Simulation summary

We ran r2SCAN+rVV10 on the removal of one surface atom as H2O(g) on α-cristobalite SiO₂(101) with 4.9 × 10^14 cm⁻² single silanols, after adsorbing 2.5 × 10^14 cm⁻² HF (1.63 nm² surface cell) (remark: not checked against measurements; an upper bound) and found that its removal energy at the easiest site found, with any ligands taken from the surface is 0.84 eV.

We ran HSE06 ΔSCF on r2SCAN geometries on an O atom (neighbours Zn at 1.94 Å (which has 4 O), In at 2.03 Å (5 O), Zn at 2.06 Å (4 O), Zn at 2.09 Å (6 O); 2.53 Å from the defect) at interstitial H (charge -1; as H on metal; nearest metals Zn at 1.7 Å, Zn at 1.7 Å, Zn at 2.9 Å, In at 2.9 Å and Zn at 3.1 Å) in amorphous indium-zinc oxide (1:3 In:Zn) (remark: not checked against measurements; a learned potential made the glass; usually not the lowest form at this charge; without the cell's charged background, about 0.2 eV higher per unit of positive charge) and found that its O 1s core-level binding energy shift relative to the O average in the defect-free film is -0.54 eV.

When CsCl-type PdAl (geometry optimized at the r²SCAN level) is calculated with DFT-HSE06, the average carrier speed at the Fermi level is 13.1 ×10⁵ m/s.

When a free-standing wurtzite (P6_3mc) AlN(10-10) slab with 6 cation layers (2 by 1 cell, each surface having taken up 3 HF for every 31 Å²) is calculated with one-shot HSE06 on r2SCAN+rVV10 orbitals and geometries (remark: this method missed its lab check; some molecules are loosely bound and turn easily; sensitive to the arrangement of H; the k-mesh can miss a band edge), the mean bulk-based ionization potential (IP) of the top and bottom surfaces is 9.07 eV.

We ran ωB97X-D3(BJ) on gaseous Mo(O)MeCl⁻ (doublet, anion of: chloro(methyl)oxomolybdenum) and found that its E_ZPE is 1.031 eV, its smallest harmonic wavenumber is 29 cm⁻¹ and its highest harmonic vibrational frequency is 3085 cm⁻¹.

We ran HISS on S replacing N in β-Si₃N₄ (N site with 3 Si ligands, mean bond length 1.74 Å, net spin moment 1 μB when the charge is -2 and 0 μB when it is -3, metastable geometry at charge -3) (remark: it has rearranged away from the named sites; one charge is never the lowest (negative U); such values missed their lab check) and found that its lattice relaxation energy in charge state -2, starting from the relaxed structure of charge state -3 is 1.16 eV, its S (q = -2, from the q = -3 geometry) is 30, its ħΩ (charge -2, -2/-3 configuration coordinate) is 33 meV, its lattice relaxation energy in charge state -3, starting from the relaxed structure of charge state -2 is 1.11 eV, its S (q = -3, from the q = -2 geometry) is 23 and its ħΩ (charge -3, -2/-3 configuration coordinate) is 42 meV.

When the gas-phase reaction CH3NHCCH → CH3NCCH + H is calculated with r2SCAN-D4//PBE0-D3(BJ) (remark: not checked against measurements), the enthalpy of reaction at 298 K is 314.0 kJ/mol.

We ran r2SCAN+rVV10 on perovskite SrTiO₃:Zn,La (1 Zn_Ti + 2 La_Sr per 8 f.u.) (most stable of the configurations tested, unstressed, P1 space group) (remark: not checked against measurements) and found that its average Sr–ligand bond length is 2.729 Å, its shortest Sr bond length is 2.513 Å, its effective coordination number of Sr is 10.7, its greatest distance of any Sr atom from its ideal site is 0.10 Å, its average La–ligand bond length is 2.643 Å and its shortest La bond length is 2.449 Å.

When gaseous CoCp(CO)(NH3) is calculated with ωB97M-V//PBE0-D3(BJ) (remark: a ground state's spin is unsure), the ground-state multiplicity is 3.

When S segregant at the N-terminated Cu(111)/WC-type TaN(0001) coincidence interface (one solute atom per 0.66 nm², with TaN strained -0.6% and -0.6% to fit a 4:3 surface-cell match at 30° rotation) is calculated with RPBE (remark: the same calculation in r2SCAN missed its lab check; an idealized interface, with no sites tried inside the TaN; the fracture surfaces are metastable), the free-surface minus interface segregation energy per solute atom (Rice-Wang, negative = embrittling), with the solute on the Cu fracture surface is -1.97 eV.

When the F–vacancy complex (F(O)–V(O)) in monoclinic ZrO₂ (P2₁/c) (charge 0, spin 1/2, on the O site with 4 Zr at a mean 2.21 Å and the O site with 3 Zr at a mean 2.09 Å, about C1 symmetry, nucleus: Zr with 5 O at 2.11 to 2.23 Å and 1 F at 2.23 Å, with the most spin) is calculated with r2SCAN on HSE06 geometries (remark: hardly checked against measurements for such a metal; much of the isotropic part may be the PAW potential's error; the isotropic part is numerically unsure by about 3 MHz; the orbital term is left out, and may be large; the isotropic part lacks core polarization; in a test radical the isotropic part was over 25% off the all-electron value), the isotropic hyperfine parameter a for zirconium-91 is 33.4 MHz.

We ran PBEsol on r2SCAN geometries on the (111) nanotwin three interplanar spacings thick in Pd (Fm-3m) (for the pair of bounding faces) (remark: not checked against measurements) and found that its fault energy per unit area is 160 mJ/m².

We ran HSE06 on r2SCAN geometries on an O atom (bonded to 3 Ga; 3.46 Å from the defect) at interstitial H (charge -1; as a hydroxyl; nearest metals Ga at 2.4 Å, Ga at 2.6 Å, Ga at 2.7 Å, Ga at 2.8 Å and Ga at 2.9 Å) in amorphous form of Ga₂O₃ (remark: such values missed their lab check; a learned potential made the glass; metals trap two of the electrons, and in HSE06 such forms are almost never as stable as charge +1; includes a lasting rearrangement of the glass) and found that its ¹⁷O quadrupole coupling C_Q (eQV_zz/h) is 6.44 MHz.

We ran rev-vdW-DF2 on AlH2(N(CH3)2) adsorbed on Al-terminated θ-CuAl2(001) (remark: this method missed its lab check on binding energies; some starts fell apart, so it may be short-lived) and found that its harmonic Gibbs free energy of adsorption at 10 Pa and 200 °C is -0.87 eV, its harmonic Gibbs free energy of adsorption at 10 Pa and 300 °C is -0.59 eV and its harmonic Gibbs free energy of adsorption at 10 Pa and 400 °C is -0.31 eV.

We ran r2SCAN + one-dimensional multiphonon theory with HSE06 coupling on a substitutional Ni impurity in c-Si (μ_tot(q = 0) = 0 μB, μ_tot(q = -1) = 1 μB) (remark: the spin is unsure; the carrier changes its orbital on the way; from an extrapolated curve; such values missed their lab check badly, and real capture can be far faster) and found that its direct multiphonon electron capture cross-section at 300 K, charge state 0 is 5.2e-18 cm².

When C replacing Y in YAl₃N₄ (Cm) (chemically ordered alloy, growth conditions giving the lowest formation energy, Δμ(C) = 0 eV, Δμ(Y) = -2.89 eV with respect to elemental C and Y) is calculated with r2SCAN with HSE06 band edges (remark: the host itself is unstable; the chemical potentials are unsure; not checked against measurements), the formation energy in the +1 charge state with the Fermi level at the valence band maximum is -0.99 eV, the formation energy in the -1 charge state with the Fermi level at the valence band maximum is 4.80 eV and the defect formation energy with EF halfway between the VBM and CBM is 0.87 eV.